- a-InGaZnO4 at a low density of 4.75 g/cm³, H atom (neighbours Ga at 1.69 Å (which has 3 O), In at 2.12 Å (5 O); nearest O at 2.64 and 2.79 Å) at an O vacancy holding two H (charge +2; as one H on metal and a hydroxyl; the missing O was bonded to 2 In, 1 Ga and 1 Zn; nearest metals Ga at 1.9 Å, In at 2.2 Å, In at 2.6 Å, Zn at 2.6 Å and Zn at 3.5 Å): r²SCAN (remark: such values missed their lab check, which had only other elements; a learned potential made the glass) quadrupole coupling C_Q of ²H 0.044 MHz, field-gradient asymmetry η 0.53